DFT results

compound & symmetry & functional & result & experiment \\
\hline
diopside (MgCaSi2O6) & - & the RPA on formation and cohesion (on r2SCAN's orbitals) & cohesive energy by the RPA 5.90 eV per atom; formation energy by the RPA -3.25 eV per atom & formation enthalpy = -3203.2 kJ/mol (diopside, 298 K) \\
Ag2PdO2 & Immm & HSEsol & net moment 0.00 μB per atom & - \\